Simulation summary

Calculations on interstitial Ta in α-Al2O3 in R-3c (charge -1, spin 1, about C1 symmetry, nucleus: Ta with 5 O at 2.14 to 2.23 Å and 2 Al at 2.34 Å, part of the defect and with the most spin) with DD-PBE0 on HSE06 geometries (remark: transition-metal guests' couplings missed their lab check; this charge is never the stable one; the ground state is unsure; much of the isotropic part may be the PAW potential's error; the PAW potential made test molecules' isotropic parts too large; the orbital term is left out, and may be large; the isotropic part lacks core polarization) yield a ¹⁸¹Ta isotropic hyperfine constant a of -299 MHz. With hybrid DFT (HSE06), we obtain for the Ta_Hf-S_O complex in monoclinic HfO₂ (charge -1, spin 1, on the O site with 3 Hf at a mean 2.08 Å, about C1 symmetry, nucleus: Ta with 6 O at 2.14 to 2.24 Å and 1 S at 2.33 Å, part of the defect and with the most spin) (remark: transition-metal guests' couplings missed their lab check; much of the isotropic part may be the PAW potential's error; the PAW potential made test molecules' isotropic parts too large; the orbital term is left out, and may be large; the isotropic part lacks core polarization; in a test radical the isotropic part was over 25% off the all-electron value) a ¹⁸¹Ta isotropic hyperfine constant a of -377 MHz.